monoclinic Cs1 Ga1 Te2 (C2) / r2SCAN+D3(BJ)-ATM / hole conductivity effective mass (directional harmonic mean): 0.917 m0
B2NP (P3m1) / AM05 / hole conductivity effective mass (directional harmonic mean): 0.321 m0
PbZn3O4 (P-4m2) / PBEsol / hole conductivity effective mass (directional harmonic mean): 1.463 m0
AgAu2TlTiS4 (P-42m) / PBEsol / hole conductivity effective mass (directional harmonic mean): 0.463 m0 / Hill-averaged shear modulus GH: 9.02 GPa / polycrystalline Young's modulus (Hill): 25.55 GPa / maximum phonon frequency at Γ (simulation cell): 394.5 cm^-1 / isotropic Poisson ratio (VRH): 0.417 / longitudinal wave speed cL in a polycrystal: 3.062 km/s
monoclinic Be2 P3 Sb1 Si2 (C2) / optB88-vdW / hole conductivity effective mass (directional harmonic mean): 0.295 m0
ScIn2N3 (Immm) / r2SCAN / hole conductivity effective mass (directional harmonic mean): 0.453 m0
monoclinic Cd1 In1 Li1 Se3 (Cm) / r2SCAN (remark: doubtful) / hole conductivity effective mass (directional harmonic mean): 0.463 m0
rhombohedral Ag1 Lu1 Se1 Te1 (R-3m) / r2SCAN / hole conductivity effective mass (directional harmonic mean): 0.723 m0
tetragonal Ca1 Mg1 Te2 (P4/mmm) / r2SCAN / hole conductivity effective mass (directional harmonic mean): 0.306 m0
hexagonal K1 La1 O2 (P63/mmc) / LDA (remark: doubtful) / hole conductivity effective mass (directional harmonic mean): 1.748 m0
monoclinic Al2 As2 Ga1 In1 Sb2 (P2) / r2SCAN / hole conductivity effective mass (directional harmonic mean): 0.154 m0 / maximum phonon frequency at Γ (simulation cell): 338.8 cm^-1
rhombohedral Cs3 Li3 Sb2 (R-3m) / LDA (remark: doubtful) / hole conductivity effective mass (directional harmonic mean): 1.309 m0
MgGaAlS3Te (P1) / N12 / hole conductivity effective mass (directional harmonic mean): 1.589 m0 / maximum phonon frequency at Γ (simulation cell): 440.0 cm^-1
hexagonal Ba1 O3 Pd1 (P63mc) / TASK / hole conductivity effective mass (directional harmonic mean): 3.329 m0
tetragonal K2 Li1 Na1 S2 (P-4m2) / LDA (remark: doubtful) / hole conductivity effective mass (directional harmonic mean): 1.201 m0
cubic Be4 O3 S1 (P-43m) / r2SCAN (remark: doubtful) / hole conductivity effective mass (directional harmonic mean): 0.692 m0